## AgAlO2 (space group I-42d)
TPSS results
formation energy: -1.92 eV per atom

## titanium gallium germanide Ti2GaGe3 (space group Amm2)
PET-OMAD-S (machine-learned potential) results
formation energy: -0.52 eV per atom

## InGeCrF6 (space group P3)
TM results
remark: doubtful: it includes the strain energy of another functional's geometry
formation energy: -2.28 eV per atom

## Fe6SiGe2 (space group P-62m)
optB88-vdW results
formation energy: -0.14 eV per atom

## SnZn4Se4Te (space group R3m)
hybrid DFT (HSE06) results
remark: doubtful: it includes the strain energy of another functional's geometry
formation energy: -0.53 eV per atom

## cobalt nickel silicide CoNiSi2 (space group Pmc21)
DFT (r2SCAN) results
formation energy: -0.46 eV per atom

## Zn3SeTe2 (space group P63mc)
SOGGA results
formation energy: -0.41 eV per atom

## Zr4Te3Se5 (space group Cm)
r2SCAN+D3(BJ) results
formation energy: -1.37 eV per atom

## cobalt indium nitride Co3InN (space group Pm-3m)
MACE-MPA-0 (machine-learned potential) results
formation energy: -0.03 eV per atom

## ZrV2CuN (space group P4/mmm)
DFT-PBEsol results
formation energy: -0.63 eV per atom

## Ga2Al3 intermetallic (space group R-3m)
DFT (r2SCAN) results
formation energy: 0.07 eV per atom

## BaPbBiTaO6 (space group Cm)
DFT (r2SCAN) results
formation energy: -2.33 eV per atom